According to EAM (force field), hcp Au (P63/mmc) has an energy relative to the face-centred cubic (fcc) structure of 9.54 meV per atom.
According to RPA@r2SCAN, Pt (P63/mmc) (remark: doubtful: it includes the strain energy of another functional's geometry) has an energy relative to the face-centred cubic (fcc) structure of 46.75 meV per atom.